Simulation summary

Cd3 Mg1 O8 Sn2 [Pm] was studied in WC (remark: doubtful: it includes the strain energy of another functional's geometry), where its formation energy referenced to the Pbam phases of Cd2SnO4 and Mg2SnO4 equals 10.82 meV per atom.